Computed values

rev-vdW-DF2 run on Si(100)-(2×1), with one H on each dimer atom, band of the symmetric B-Cl stretch of Cl bonded to B (mixed with the motion of the slab's own bonds; Si-B stretch of B bonded to two Cl and Si; one mode per cell) at the reacting site after the step Si-H* + BCl3 → Si-BCl2* + HCl, 1.2 nm² cell (remark: not checked against measurements; the product may have lower forms; less sure, as it couples to atoms that were held) finished: infrared intensity (per cell, field normal to the surface) = 2.9 km/mol